At the PBE level, Ta5VC2N4 (Cm) shows a computed band gap of 0.00 eV.

In experiments on SnO (P4/nmm), the band gap is 0.7 eV. At the LDA level, tin monoxide (SnO) (#225) shows a computed band gap of 0.00 eV.

According to LDA, 2H-tin disulfide ((0001) biaxial strain, ε = +1%) has a V/N of 21.9 Å^3/atom.

Measurements on BaCO3 (Pnma) find a formation enthalpy of -1216.3 kJ/mol (witherite, 298 K). At the PBEsol+D3(BJ) level, barium carbonate (BaCO₃) (#62) (remark: doubtful: it includes the strain energy of another functional's geometry) shows a formation energy per atom of -2.29 eV per atom.

According to rigid-ion Morse (force field), titanium orthosilicate (TiSiO₄) (#30) (remark: doubtful: it relaxed to a cell whose proportions differ from the given one's by over 8%; without LO-TO splitting) has a top zone-centre optical mode of 955 cm⁻¹.

According to revTPSS, Co2 Fe1 Pt1 (#10) has an electronic DOS in a window of about ±0.2 eV centered on the Fermi energy of 0.837 states/eV per atom, an average band velocity magnitude at E_F of 3.148 10⁵ m/s, a spin polarization ratio near the Fermi energy of -61.65 % and a largest single-site spin moment (m_max) of 2.742 Bohr magnetons.

According to PBEsol, Al1 In1 O3 (#148) has an elastic constant C13 of 116.9 GPa, an elastic constant C33 of 317.3 GPa, an elastic constant C44 of 81.77 GPa, a polycrystalline Poisson's ratio ν (Hill average) of 0.301, a speed of sound (longitudinal, polycrystalline) of 7.323 km/s and a polycrystalline transverse sound velocity of 3.908 km/s.

According to PET-OMat-S+D3(BJ) (machine-learned potential), a sheet of PbSn3O4 (+2.4% uniaxial strain along a shortest lattice vector) has a strain energy E_s of 0.804 meV/atom and an in-plane uniaxial stress (+ tensile, − compressive) of 0.294 N/m.

According to PBEsol, La1 Mg2 Ni9 (#166) ((0001) in-plane biaxial strain of +1%, no out-of-plane cell relaxation) has an average nearest-neighbor distance of 2.495 Å, a min. Ni–1NN distance of 2.378 Å and a d_max from Ni to its first coordination shell of 2.458 Å.

At the PET-OMAD-S (machine-learned potential) level, Si4 Ta1 Ti2 Zr1 (#47) ((100) in-plane biaxial strain of -3.6%, no out-of-plane cell relaxation) shows a strain energy E_s of 40.46 meV/atom and an average of the two in-plane principal stresses (tension taken as positive) of -12.69 GPa.

According to PBE, O6 Sn1 Sr1 Y2 (#155) (remark: without LO-TO splitting) has a top zone-centre optical mode of 644 cm⁻¹.

In the lab, WO3 (P21/c) shows a density of 7.16 g/cm³ (specific gravity). At the r2SCAN+D3(BJ) level, tungsten trioxide (WO₃) (#63) shows a theoretical density of 6.037 g cm⁻³, a lattice parameter a of 3.765 Å, a lattice constant b of 9.571 Å, a cell length c of 7.078 Å and an average distance from the W site to its 4 nearest neighbors of 1.846 Å.

According to PBE, Ir1 Pd1 (#166) ((0001) in-plane biaxial strain of +2.4%, no out-of-plane cell relaxation) has an electronic DOS in a window of about ±0.2 eV centered on the Fermi energy of 1.315 states/eV per atom, an average band velocity magnitude at E_F of 3.750 10⁵ m/s, a strain energy E_s of 29.54 meV/atom and an average of the two in-plane principal stresses (tension taken as positive) of 12.38 GPa.

According to HSE06@PBE, Ag2 Nb1 O6 Ta1 (#146) has a computed direct gap E_g,dir of 4.034 eV.

At the PBEsol level, a 2D form of As1 Br1 Zr1 (in-plane strain: +1%, biaxial) shows a strain energy E_s of 1.591 meV/atom and a mean normal membrane stress (tension positive) of 0.638 N/m.

According to SevenNet-0+D3(BJ) (machine-learned potential), hafnium germanate (HfGeO₄) (#7) (remark: without LO-TO splitting) has a top zone-centre optical mode of 763 cm⁻¹.

At the PBE+D3 level, GaInSb2 (F-43m) shows a configurational energy (P4̄m2 ordering taken as zero) of 6.078 meV/atom.

At the PET-OMAD-S (machine-learned potential) level, strontium subnitride (Sr₂N) (#166) shows a V/N of 30.5 Å^3/atom.

According to r2SCAN+SOC, Hf1 N6 Ti5 (#2) ((100) biaxial strain, ε = +2.4%) has a computed band gap of 0.00 eV.

At the LDA level, Mo4 S5 Se3 (#6) ((001) biaxial strain, ε = +1.6%) shows a computed band gap of 0.56 eV.

According to PET-MAD-S 1.6 (machine-learned potential), Mo3 W4 (#42) (+1% [010] uniaxial strain) has a V/N of 16.0 Å^3/atom.

According to PBE, a 2D form of Bi1 Sb3 Se1 Te5 (remark: doubtful) has an electron affinity χ of 4.24 eV.

At the WC level, Co4 Ru1 Si10 (#12) (at 2 GPa) shows a V/N of 12.9 Å^3/atom.

According to PBEsol, lanthanum scandate (LaScO₃) (#156) has a wavenumber of the lowest-lying optical phonon at the Brillouin zone centre (negative if imaginary) of 133.7 cm⁻¹.